Simulation summary

With transition-state theory on rev-vdW-DF2//r2SCAN+rVV10, we obtain for the reaction [C4H9O3P]H* + HfCp2Me2 → [C4H9O3P]Hf(C5H5)2Me* + CH4 (HfCp2Me2 = bis(cyclopentadienyl)dimethylhafnium) at a full inhibitor layer of butylphosphonic acid (bound by BuPO3H2 + OH* → PC4H10O3* + H2O; 3.4 per nm²) on amorphous SiO2 with 4.1 OH per nm² (1.45 nm² cell, gas at 10 Pa) (remark: not checked against measurements; one patch of a glass that a learned potential made; the slab has a lower form; with estimated vibrations) an Arrhenius activation energy for reaction from the adsorbed state (250 °C) of 0.52 eV, a log10 k$_{fwd}$ (k$_{fwd}$ in s⁻¹, adsorbed reactant) at 250 °C of 7.3, a log10(k$_{rev}$/s⁻¹) at 250 °C of -3.4 and a log10 of the reactive sticking coefficient at 250 °C of -5.2.